Relaxed structures from a DFT study of interstitial H near the interface of Si3N4 on Si(111)

They can include metastable forms and reference structures, such as a clean host or a free molecule. Learned potentials proposed many of the starting structures, and made any amorphous part.

A periodic cell (H26N83Si172, net moment 1 μB), relaxed in r2SCAN:
281
Lattice="11.5491 0 0 0 13.3358 0 -0.9832 0.6514 26.3475" pbc="T T T"
N 1.018 13.265 0.308
Si 7.46 6.564 0.44
Si 11.202 6.705 0.5
Si 10.94 0.502 0.555
Si 3.699 6.939 0.636
Si 1.615 3.347 0.708
Si 5.324 3.644 0.741
Si 1.862 10.115 0.655
Si 5.749 10.182 0.737
Si 3.892 0.15 0.816
Si 9.346 3.466 0.916
Si 9.378 10.235 0.917
Si 7.619 0.164 1.078
Si 1.708 5.699 1.21
Si 11.371 9.004 1.298
Si 7.537 8.856 1.397
Si 1.98 12.312 1.447
Si 3.754 9.09 1.51
Si 3.586 2.351 1.617
Si 7.33 2.468 1.597
Si 9.346 5.712 1.571
Si 5.523 5.785 1.575
Si 5.723 12.346 1.649
Si 11.239 2.458 1.756
Si 9.532 12.408 1.789
Si 1.716 5.7 3.689
Si 11.372 9.032 3.733
Si 7.492 8.99 3.803
Si 1.689 12.433 3.81
Si 7.448 2.429 3.939
Si 9.392 5.727 3.917
Si 5.565 5.768 3.925
Si 3.675 9.073 3.854
Si 3.622 2.398 3.952
Si 5.543 12.412 3.959
Si 11.312 2.397 4.051
Si 9.452 12.411 4.069
Si 1.734 7.915 4.55
Si 3.618 4.635 4.641
Si 9.446 7.96 4.614
Si -0.166 11.244 4.647
Si 7.479 11.244 4.63
Si 3.603 11.292 4.62
Si 1.706 1.277 4.721
Si 5.552 1.301 4.727
Si 7.471 4.633 4.713
Si 11.353 4.644 4.65
Si 5.571 7.974 4.695
Si 9.363 1.305 4.772
Si 1.734 7.915 6.941
Si -0.22 4.623 7.014
Si 3.629 4.608 7.025
Si 9.422 7.949 6.978
Si 5.558 7.963 7.043
Si -0.186 11.287 6.998
Si 3.628 11.285 6.96
Si 7.461 11.276 6.995
Si 1.71 1.28 7.072
Si 5.557 1.298 7.072
Si 9.369 1.284 7.113
Si 7.487 4.623 7.054
Si 1.726 10.151 7.71
Si 9.406 10.18 7.705
Si 1.688 3.517 7.833
Si -0.198 6.835 7.754
Si 3.645 6.813 7.803
Si 7.485 6.848 7.785
Si 5.536 10.192 7.799
Si -0.224 13.518 7.833
Si 3.644 13.481 7.787
Si 5.574 3.523 7.856
Si 9.4 3.505 7.857
Si 7.441 13.488 7.875
Si 1.716 10.182 10.034
Si 9.386 10.179 10.03
Si -0.202 6.821 10.098
Si 7.462 6.834 10.132
Si 3.657 13.465 10.121
Si 1.67 3.522 10.21
Si 5.602 3.518 10.238
Si 9.376 3.481 10.23
Si 3.663 6.785 10.172
Si 5.524 10.188 10.159
Si -0.225 13.552 10.206
Si 7.425 13.481 10.262
Si -0.221 9.076 10.709
Si 3.637 2.365 10.797
Si 3.584 9.025 10.828
Si 7.474 9.067 10.833
Si 9.394 5.735 10.869
Si 1.72 12.396 10.87
Si 9.402 12.368 10.87
Si 1.709 5.757 10.992
Si -0.254 2.444 11.108
Si 7.477 2.35 11.145
Si 5.6 5.73 11.096
Si 5.495 12.357 11.105
Si -0.266 9.08 12.995
Si 3.616 2.37 13.087
Si 3.485 9.039 13.142
Si 9.4 5.795 13.19
Si 7.409 9.079 13.155
Si 9.39 12.338 13.189
Si 1.68 12.455 13.208
Si 1.788 5.806 13.379
Si -0.292 2.558 13.548
Si 5.659 5.743 13.537
Si 5.408 12.311 13.541
Si 7.488 2.307 13.612
Si 9.374 8.036 13.86
Si -0.197 11.253 13.875
Si 1.679 1.376 14.006
Si 3.687 4.519 14.016
Si 5.442 8.088 14
Si 7.462 11.245 14.015
Si 1.531 8.055 14.068
Si -0.223 5.012 14.22
Si 3.381 11.117 14.166
Si 9.529 1.055 14.281
Si 5.331 1.224 14.271
Si 7.7 4.634 14.347
H 7.653 11.041 15.485
N 3.587 3.952 15.631
N 9.676 8.18 15.585
N 5.342 8.658 15.64
N 0.111 11.209 15.627
N 1.964 1.515 15.716
H 7.168 2.092 15.778
N 1.022 8.409 15.801
N 2.958 10.443 15.806
N -0.508 5.82 15.864
N 9.811 13.595 15.868
N 4.787 1.265 15.997
H 9.38 9.079 15.957
N 8.206 4.698 16.051
Si 3.374 2.308 16.23
H 6.082 8.311 16.248
Si -0.43 7.575 16.307
Si 1.29 10.089 16.315
H 1.538 0.863 16.378
Si 4.241 9.542 16.616
Si 10.909 12.383 16.644
Si 9.802 4.934 16.722
N 7.2 2.175 16.795
H -0.204 3.069 16.784
N 10.451 3.379 17.142
Si 4.081 4.449 17.224
N 6.995 12.973 17.247
Si 8.716 13.368 17.193
Si 5.926 1.119 17.305
Si 7.169 3.869 17.25
N 5.702 4.581 17.493
H 3.137 7.624 17.526
H 8.138 7.764 17.493
H 2.032 5.395 17.65
H 3.398 12.423 17.563
N 5.132 10.554 17.673
N 9.613 11.886 17.655
N 0.583 13.056 17.715
N 3.307 2.948 17.795
N 3.573 8.503 17.796
N 10.804 8.116 18.036
N 0.941 10.372 18.026
Si 6.528 11.485 18.023
N 2.954 5.544 18.052
H 0.196 0.511 18.226
N 9.584 5.768 18.222
Si 9.235 7.397 18.38
N 9.345 0.982 18.499
Si 9.701 2.643 18.469
N 7.77 10.332 18.493
N 3.12 12.167 18.506
N 8.203 3.551 18.666
Si 1.455 11.922 18.695
N 5.087 1.413 18.914
H 10.236 5.447 18.931
Si 0.044 9.292 19.03
Si 9.182 11.159 19.109
Si 4.349 11.15 19.158
Si 3.845 2.628 19.319
Si 4.327 8.389 19.314
N 6.022 8.101 19.366
H 7.193 0.963 19.452
N 5.778 12.053 19.462
Si 7.25 9.236 19.638
H 0.06 3.357 19.702
N -0.671 2.667 19.835
Si 3.058 5.556 19.777
Si 8.505 0.551 19.919
H 1.909 1.437 19.921
N 8.404 7.777 19.956
N 10.288 10.098 19.982
Si 7.735 4.173 20.14
Si 5.376 13.557 20.099
N 3.601 7.132 20.165
N 2.543 2.119 20.328
N 4.071 4.184 20.265
N 6.595 5.427 20.285
N 4.015 9.836 20.271
N 8.498 12.234 20.313
N 1.115 8.932 20.371
N 1.347 11.965 20.433
Si 6.774 7.026 20.455
N 1.571 5.919 20.785
H 8.996 7.898 20.787
Si 2.123 7.621 20.922
N 9.205 4.408 21.005
N 6.654 3.206 21.088
N 8.86 1.591 21.237
Si 5.489 4.435 21.22
N 7.097 9.89 21.183
N 4.151 12.925 21.209
Si 9.955 2.863 21.258
Si 1.29 10.469 21.367
N 6.314 0.635 21.477
Si 2.532 12.621 21.616
Si 7.7 11.448 21.703
Si 10.188 9.986 21.758
Si 7.295 1.907 21.919
Si 2.249 2.375 21.991
Si 3.682 9.733 22.044
N 6.474 7.345 22.128
Si 0.965 5.289 22.269
N 0.889 3.5 22.362
N 2.686 8.313 22.405
N 2.63 11.033 22.362
Si 9.491 4.993 22.533
Si 6.495 8.964 22.525
N 0.095 10.382 22.517
Si 5.341 13.041 22.479
N 2.127 0.7 22.609
N 9.072 11.009 22.569
N -0.635 5.914 22.718
N 9.649 8.531 22.723
N 5.299 4.952 22.9
N 6.484 11.884 22.945
N 5.005 9.597 23.062
N 3.403 2.807 23.203
N 9.946 3.299 23.178
N 8.167 5.599 23.303
Si 6.514 6.128 23.38
N 1.972 5.879 23.52
N 7.429 2.039 23.59
Si 10.59 7.367 23.671
Si 0.006 3.054 23.798
Si 8.892 9.763 23.763
Si 3.232 1.187 23.894
H 0.239 1.474 23.913
Si 2.094 7.577 23.858
N 4.792 13.829 23.874
Si 4.422 3.935 24.049
N 7.243 9.491 24.037
N 0.489 8.165 24.138
Si 5.937 10.662 24.07
Si 0.182 9.892 24.178
H 2.009 5.307 24.36
Si 6.117 1.424 24.545
Si 8.76 2.706 24.505
N 10.15 10.057 24.878
H 2.045 11.105 24.936
N 5.348 2.846 25.023
Si 8.375 5.825 25.009
N 6.755 6.543 25.108
H 3.93 8.29 25.07
N 9.74 6.912 25.159
N 3.064 7.788 25.247
N 1.134 10.791 25.248
H 4.937 12.235 25.248
N 9.537 1.536 25.334
H 3.742 5.811 25.336
H 10.069 10.98 25.287
N 2.456 1.028 25.406
N 0.567 3.268 25.386
N 3.932 4.817 25.426
N 5.048 11.23 25.384
Si 0.827 1.537 25.531
H 6.049 3.416 25.495
N 8.497 4.158 25.488
H 7.828 13.697 25.484
N 6.85 13.849 25.731
H 8.187 11.254 25.829

A periodic cell (H26N83Si172, charge -1), relaxed in r2SCAN:
281
Lattice="11.5491 0 0 0 13.3358 0 -0.9832 0.6514 26.3475" pbc="T T T"
Si 7.386 6.616 0.413
Si 11.119 6.736 0.489
Si 3.592 6.965 0.588
Si 1.771 10.238 0.621
Si 11.147 0.443 0.677
Si 5.676 10.253 0.707
Si 3.586 0.288 0.788
Si 1.522 3.432 0.791
Si 5.217 3.596 0.921
Si 9.325 10.299 0.908
Si 7.443 0.212 1.147
Si 9.205 3.491 1.057
Si 1.616 5.758 1.257
Si 11.314 9.045 1.273
Si 1.569 12.51 1.309
Si 7.476 8.926 1.387
Si 3.671 9.159 1.44
Si 5.437 5.822 1.509
Si 9.266 5.763 1.597
Si 5.463 12.424 1.61
Si 7.211 2.468 1.702
Si 3.419 2.405 1.79
Si 11.177 2.457 1.789
Si 9.423 12.495 1.754
Si 1.657 5.75 3.712
Si 11.318 9.064 3.714
Si 1.629 12.459 3.741
Si 7.449 9.028 3.793
Si 3.63 9.099 3.804
Si 5.51 5.781 3.884
Si 9.335 5.778 3.937
Si 5.48 12.43 3.937
Si 7.356 2.446 4.023
Si 9.412 12.442 4.044
Si 3.542 2.427 4.087
Si 11.258 2.434 4.084
Si 1.689 7.96 4.539
Si 9.403 8.006 4.616
Si 3.541 11.314 4.581
Si 7.431 11.278 4.598
Si 11.343 11.272 4.619
Si 1.625 1.265 4.748
Si 3.568 4.688 4.657
Si 7.417 4.668 4.713
Si 11.299 4.685 4.658
Si 5.527 7.996 4.652
Si 5.479 1.293 4.772
Si 9.308 1.326 4.782
Si 1.698 7.946 6.929
Si 3.58 11.304 6.93
Si -0.256 4.644 7.019
Si 3.599 4.64 7.034
Si 5.521 7.981 7.009
Si 9.386 7.976 6.977
Si -0.222 11.313 6.977
Si 7.426 11.303 6.971
Si 1.662 1.284 7.093
Si 5.512 1.306 7.104
Si 9.331 1.302 7.121
Si 7.447 4.65 7.054
Si -0.228 6.858 7.747
Si 1.689 10.176 7.699
Si 9.374 10.208 7.688
Si -0.267 0.193 7.845
Si 1.66 3.532 7.825
Si 3.611 6.845 7.794
Si 7.446 6.873 7.775
Si 5.5 10.211 7.762
Si 3.601 13.486 7.795
Si 5.541 3.542 7.859
Si 9.363 3.526 7.856
Si 7.409 13.502 7.884
Si 1.697 10.2 10.022
Si 9.371 10.194 10.012
Si -0.219 6.831 10.094
Si 7.433 6.847 10.123
Si 5.508 10.204 10.132
Si 3.636 13.474 10.127
Si 1.66 3.531 10.203
Si 5.587 3.525 10.24
Si 9.357 3.492 10.231
Si 3.643 6.803 10.158
Si -0.247 13.558 10.212
Si 7.411 13.494 10.27
Si -0.236 9.088 10.695
Si 3.625 2.373 10.811
Si 3.572 9.043 10.81
Si 7.46 9.082 10.811
Si 9.369 5.751 10.858
Si 1.703 12.406 10.871
Si 9.384 12.371 10.876
Si 1.7 5.765 10.986
Si -0.263 2.454 11.097
Si 5.57 5.737 11.089
Si 5.482 12.367 11.101
Si 7.463 2.363 11.16
Si -0.257 9.082 12.979
Si 3.625 2.36 13.107
Si 3.494 9.051 13.123
Si 7.414 9.085 13.133
Si 9.373 5.808 13.18
Si 9.397 12.338 13.193
Si 1.69 12.457 13.205
Si 1.796 5.803 13.376
Si -0.279 2.569 13.529
Si 5.621 5.739 13.531
Si 5.418 12.316 13.539
Si 7.493 2.314 13.637
Si 9.382 8.051 13.853
Si -0.179 11.25 13.867
Si 1.685 1.374 14.011
Si 1.548 8.057 14.048
Si 5.449 8.088 13.974
Si 7.466 11.243 14.011
Si 3.671 4.49 14.069
Si -0.232 5.028 14.18
Si 3.403 11.122 14.159
Si 9.554 1.063 14.271
Si 5.336 1.216 14.309
Si 7.656 4.667 14.348
H 7.648 11.025 15.481
N 9.698 8.22 15.575
N 5.38 8.657 15.612
N 0.164 11.207 15.612
N 1.965 1.484 15.725
N 3.575 3.901 15.681
H 7.122 2.192 15.796
N -0.521 5.859 15.808
N 1.055 8.417 15.78
N 3.011 10.443 15.801
N 9.87 13.574 15.835
H 9.396 9.115 15.95
N 4.79 1.234 16.04
N 8.106 4.826 16.058
H 6.113 8.283 16.212
Si 3.366 2.26 16.289
Si -0.406 7.602 16.286
Si 1.343 10.091 16.301
H 1.552 0.804 16.367
H -0.301 3.133 16.612
Si 9.746 4.995 16.629
Si 4.303 9.547 16.606
Si -0.567 12.388 16.631
N 7.153 2.275 16.812
N 10.284 3.365 16.82
N 7.055 13.006 17.22
Si 8.782 13.338 17.165
Si 5.953 1.153 17.341
Si 7.119 3.959 17.29
Si 4.05 4.408 17.278
H 3.201 7.624 17.504
H 8.198 7.774 17.507
N 5.65 4.651 17.55
N 5.222 10.551 17.648
N 9.688 11.884 17.635
H 3.516 12.424 17.557
H 1.991 5.359 17.68
N 0.662 13.045 17.709
N 3.651 8.494 17.782
N 3.291 2.883 17.871
N 2.923 5.513 18.05
N 10.86 8.135 18.025
N 1.012 10.378 18.009
Si 6.618 11.492 17.981
H 0.316 0.54 18.186
N 9.647 5.776 18.173
Si 9.661 2.692 18.257
N 9.396 1.017 18.401
Si 9.303 7.401 18.382
N 7.859 10.346 18.486
N 3.224 12.153 18.492
N 8.212 3.609 18.659
Si 1.558 11.918 18.682
H 10.333 5.426 18.835
N 5.133 1.424 18.976
Si 0.111 9.308 19.019
H 0.253 3.324 19.129
Si 4.462 11.143 19.148
Si 9.262 11.186 19.104
N 6.116 8.105 19.342
Si 4.414 8.361 19.296
Si 3.755 2.547 19.441
N -0.59 2.835 19.396
N 5.898 12.054 19.427
H 7.361 1.063 19.481
Si 7.331 9.256 19.636
Si 3.059 5.547 19.763
Si 8.704 0.642 19.913
H 1.902 1.303 19.983
N 8.482 7.785 19.961
N 10.362 10.122 19.976
N 3.684 7.104 20.146
Si 5.579 13.565 20.103
Si 7.881 4.17 20.205
N 4.078 4.144 20.285
N 6.689 5.416 20.299
N 1.195 8.959 20.346
N 4.126 9.811 20.251
N 8.62 12.3 20.285
Si 6.854 7.025 20.432
N 1.492 11.964 20.419
N 2.456 1.999 20.482
N 1.552 5.996 20.647
H 9.075 7.889 20.794
Si 2.179 7.626 20.869
Si 10.474 3.063 20.997
N 9.365 4.42 21.043
N 9.186 1.759 21.162
N 6.783 3.231 21.194
Si 5.547 4.418 21.162
N 7.183 9.945 21.173
N 4.371 12.917 21.213
Si 1.372 10.477 21.351
N 6.597 0.619 21.474
Si 2.751 12.548 21.591
Si 10.244 10.026 21.75
Si 7.782 11.529 21.686
N 0.493 3.606 21.758
Si 7.597 1.939 21.917
Si 0.778 5.296 22.049
Si 3.763 9.67 22.024
Si 1.668 2.213 22.135
N 6.527 7.387 22.092
N 2.737 10.968 22.324
N 2.747 8.262 22.383
Si 6.583 9.004 22.509
N 0.168 10.38 22.5
Si 5.527 13.119 22.475
Si 9.518 4.931 22.644
N -0.7 6.024 22.641
N 9.148 11.083 22.561
N 9.656 8.599 22.717
N 2.36 13.797 22.663
N 5.201 5.049 22.833
H 2.831 5.647 22.932
N 6.577 11.912 22.993
N 5.077 9.595 23.055
N 0.418 1.697 23.308
N 8.102 5.55 23.319
N 1.894 5.81 23.309
Si 6.509 6.181 23.34
N 3.02 2.925 23.385
H 0.527 0.735 23.603
N 7.629 1.99 23.617
N 9.908 3.58 23.627
Si 10.545 7.385 23.646
N 4.944 0.713 23.769
Si 2.031 7.503 23.78
Si 8.933 9.835 23.751
Si 3.306 1.129 23.86
Si 4.405 3.988 23.939
N 7.298 9.527 24.037
N 0.472 8.145 24.125
Si 5.973 10.681 24.061
Si 0.217 9.885 24.16
Si -0.429 2.661 24.414
Si 6.218 1.606 24.505
Si 8.746 2.831 24.645
N 5.503 3.089 24.862
N 10.19 10.091 24.869
Si 8.287 5.821 25.023
H 3.95 7.924 25.021
H 2.088 11.067 24.953
Si 2.284 3.111 25.061
N 6.668 6.577 25.079
N 9.674 6.906 25.143
H 6.216 3.723 25.243
N 2.994 7.624 25.194
N 1.148 10.807 25.228
H 10.129 11.007 25.297
H 5.132 12.33 25.294
N 9.947 1.797 25.393
N 0.697 3.545 25.411
N 3.474 4.45 25.434
H 2.98 5.349 25.39
N 5.082 11.315 25.356
N 2.766 1.503 25.452
H 7.585 13.471 25.549
N 8.218 4.173 25.643
N 6.874 0.807 25.81
H 8.162 11.303 25.803

A periodic cell (H26N83Si172, charge +1), relaxed in r2SCAN:
281
Lattice="11.5491 0 0 0 13.3358 0 -0.9832 0.6514 26.3475" pbc="T T T"
N 1.024 13.266 0.304
Si 7.469 6.56 0.433
Si 10.946 0.497 0.55
Si 11.208 6.7 0.491
Si 3.708 6.934 0.626
Si 1.868 10.111 0.645
Si 1.625 3.345 0.7
Si 5.335 3.635 0.726
Si 5.755 10.182 0.729
Si 3.893 0.145 0.806
Si 9.357 3.464 0.911
Si 9.384 10.23 0.903
Si 7.626 0.159 1.068
Si 1.715 5.697 1.205
Si 11.376 9.002 1.284
Si 7.542 8.855 1.39
Si 1.982 12.309 1.44
Si 3.759 9.086 1.504
Si 3.595 2.348 1.611
Si 7.339 2.464 1.59
Si 9.353 5.71 1.569
Si 5.53 5.777 1.567
Si 5.726 12.347 1.64
Si 11.248 2.454 1.752
Si 9.535 12.4 1.784
Si 1.722 5.701 3.687
Si 11.378 9.031 3.725
Si 7.498 8.99 3.797
Si 3.68 9.071 3.849
Si 1.692 12.431 3.804
Si 3.628 2.397 3.946
Si 7.454 2.426 3.933
Si 9.395 5.725 3.913
Si 5.571 5.764 3.918
Si 11.319 2.396 4.045
Si 5.547 12.411 3.952
Si 9.457 12.408 4.063
Si 3.62 4.634 4.643
Si 1.736 7.917 4.552
Si 9.447 7.96 4.616
Si -0.165 11.242 4.649
Si 7.481 11.246 4.632
Si 3.604 11.292 4.621
Si 1.71 1.277 4.723
Si 5.555 1.3 4.728
Si 7.473 4.631 4.715
Si 11.354 4.644 4.653
Si 5.574 7.972 4.695
Si 9.366 1.305 4.773
Si 1.733 7.918 6.943
Si -0.222 4.624 7.016
Si 3.626 4.61 7.028
Si 5.558 7.964 7.043
Si 9.421 7.95 6.979
Si -0.187 11.286 7
Si 3.627 11.287 6.962
Si 7.459 11.277 6.997
Si 1.71 1.281 7.074
Si 5.557 1.299 7.073
Si 9.369 1.285 7.114
Si 7.486 4.624 7.056
Si 1.724 10.155 7.718
Si 9.403 10.182 7.711
Si 1.683 3.519 7.839
Si -0.201 6.837 7.76
Si 3.642 6.817 7.81
Si 7.482 6.85 7.791
Si 5.533 10.193 7.804
Si -0.226 13.519 7.84
Si 3.642 13.482 7.794
Si 5.571 3.525 7.863
Si 9.396 3.506 7.864
Si 7.44 13.49 7.881
Si 1.712 10.186 10.041
Si 9.381 10.182 10.035
Si -0.206 6.824 10.104
Si 7.457 6.837 10.138
Si 3.653 13.468 10.127
Si 1.663 3.525 10.215
Si 5.596 3.521 10.245
Si 9.371 3.484 10.236
Si 3.658 6.788 10.179
Si 5.519 10.191 10.165
Si -0.23 13.555 10.212
Si 7.421 13.484 10.268
Si -0.227 9.081 10.716
Si 3.629 2.368 10.805
Si 3.579 9.029 10.836
Si 7.468 9.071 10.84
Si 9.388 5.739 10.876
Si 1.714 12.399 10.878
Si 9.396 12.37 10.878
Si 1.703 5.76 11
Si -0.262 2.447 11.116
Si 5.593 5.734 11.104
Si 5.49 12.361 11.113
Si 7.47 2.354 11.152
Si -0.271 9.084 13.001
Si 3.609 2.374 13.094
Si 3.479 9.043 13.149
Si 9.394 5.799 13.196
Si 7.403 9.083 13.162
Si 9.384 12.342 13.197
Si 1.675 12.459 13.216
Si 1.782 5.809 13.385
Si 5.653 5.746 13.545
Si 5.402 12.315 13.549
Si 7.482 2.31 13.619
Si -0.298 2.563 13.557
Si 9.369 8.04 13.865
Si -0.202 11.256 13.881
Si 1.672 1.38 14.014
Si 3.681 4.522 14.021
Si 5.436 8.091 14.005
Si 7.456 11.248 14.021
Si 1.526 8.059 14.073
Si -0.229 5.016 14.225
Si 3.376 11.121 14.173
Si 9.524 1.059 14.288
Si 5.325 1.227 14.276
Si 7.696 4.637 14.353
H 7.647 11.043 15.489
N 3.582 3.953 15.633
N 9.673 8.184 15.586
N 5.339 8.661 15.643
N 0.109 11.213 15.628
N 1.959 1.517 15.721
H 7.162 2.092 15.778
N 1.018 8.412 15.801
N 2.955 10.445 15.807
N -0.512 5.822 15.863
N 9.806 13.596 15.868
N 4.782 1.266 15.998
H 9.372 9.079 15.964
N 8.203 4.7 16.052
Si 3.37 2.309 16.235
Si -0.433 7.578 16.31
H 6.076 8.31 16.251
Si 1.287 10.092 16.318
H 1.532 0.865 16.383
Si 4.238 9.544 16.621
Si 10.907 12.386 16.648
Si 9.8 4.935 16.724
N 7.197 2.175 16.795
H -0.199 3.077 16.791
N 10.449 3.378 17.137
Si 4.079 4.451 17.226
N 6.991 12.973 17.246
Si 8.712 13.367 17.194
Si 5.923 1.119 17.307
Si 7.166 3.869 17.252
N 5.7 4.584 17.491
H 3.135 7.624 17.527
H 8.137 7.763 17.492
H 3.398 12.428 17.566
H 2.03 5.393 17.653
N 5.13 10.556 17.674
N 9.61 11.886 17.654
N 0.581 13.059 17.716
N 3.305 2.95 17.797
N 3.569 8.504 17.797
N 10.802 8.116 18.036
N 0.938 10.374 18.026
Si 6.526 11.485 18.025
N 2.952 5.546 18.052
H 0.194 0.513 18.229
N 9.585 5.768 18.224
Si 9.233 7.396 18.381
N 9.343 0.981 18.498
Si 9.7 2.642 18.465
N 7.769 10.332 18.493
N 3.119 12.169 18.509
N 8.203 3.55 18.664
Si 1.454 11.924 18.697
N 5.087 1.413 18.914
H 10.239 5.448 18.932
Si 0.043 9.292 19.031
Si 9.181 11.158 19.109
Si 4.347 11.151 19.16
Si 3.845 2.628 19.32
Si 4.326 8.389 19.315
N 6.021 8.102 19.365
H 7.193 0.961 19.454
N 5.778 12.053 19.465
Si 7.249 9.236 19.637
H 0.061 3.355 19.695
N -0.669 2.665 19.829
Si 3.059 5.556 19.777
Si 8.505 0.549 19.919
H 1.911 1.433 19.92
N 8.403 7.777 19.956
N 10.287 10.097 19.982
Si 7.736 4.173 20.137
Si 5.376 13.557 20.1
N 3.602 7.131 20.165
N 2.544 2.115 20.328
N 4.07 4.184 20.266
N 6.597 5.427 20.283
N 4.014 9.836 20.272
N 8.499 12.233 20.314
N 1.115 8.931 20.37
N 1.346 11.964 20.434
Si 6.773 7.025 20.452
N 1.571 5.918 20.783
H 8.995 7.897 20.787
Si 2.123 7.621 20.92
N 9.209 4.405 21.001
N 6.657 3.206 21.087
N 8.862 1.589 21.237
Si 5.491 4.433 21.216
N 7.098 9.889 21.183
N 4.151 12.925 21.211
Si 9.957 2.86 21.251
Si 1.292 10.468 21.366
N 6.314 0.636 21.479
Si 2.532 12.62 21.615
Si 7.702 11.447 21.703
Si 10.188 9.984 21.756
Si 7.297 1.907 21.917
Si 2.252 2.372 21.989
Si 3.683 9.733 22.044
N 6.475 7.343 22.127
Si 0.969 5.288 22.266
N 0.893 3.498 22.361
N 2.686 8.313 22.404
N 2.63 11.032 22.363
Si 9.494 4.991 22.527
Si 6.496 8.962 22.524
N 0.096 10.378 22.517
Si 5.343 13.039 22.478
N 2.126 0.699 22.61
N 9.073 11.006 22.571
N -0.632 5.91 22.718
N 9.652 8.527 22.724
N 5.303 4.949 22.899
N 6.487 11.883 22.945
N 5.005 9.595 23.062
N 3.406 2.804 23.203
N 9.949 3.297 23.178
N 8.169 5.596 23.298
Si 6.516 6.125 23.374
N 1.976 5.877 23.518
N 7.431 2.04 23.589
Si 10.594 7.364 23.667
Si 0.009 3.06 23.795
Si 8.894 9.759 23.762
Si 3.236 1.184 23.889
H 0.241 1.472 23.914
Si 2.097 7.574 23.853
N 4.794 13.825 23.877
Si 4.426 3.932 24.044
N 7.244 9.487 24.039
N 0.491 8.161 24.143
Si 5.94 10.66 24.066
Si 0.184 9.887 24.174
H 2.019 5.302 24.355
Si 6.119 1.422 24.542
Si 8.764 2.704 24.499
N 10.153 10.056 24.88
H 2.047 11.106 24.923
N 5.354 2.847 25.027
Si 8.379 5.821 24.999
N 6.761 6.538 25.107
H 3.937 8.287 25.059
N 9.744 6.907 25.157
N 3.072 7.785 25.242
N 1.14 10.787 25.243
H 4.923 12.231 25.235
N 9.538 1.534 25.334
H 3.749 5.81 25.331
H 10.075 10.991 25.265
N 2.458 1.024 25.403
N 0.572 3.264 25.384
N 3.934 4.816 25.422
N 5.052 11.229 25.381
Si 0.827 1.532 25.516
H 6.069 3.421 25.471
N 8.504 4.156 25.486
H 7.835 13.695 25.475
N 6.857 13.843 25.725
H 8.193 11.257 25.819
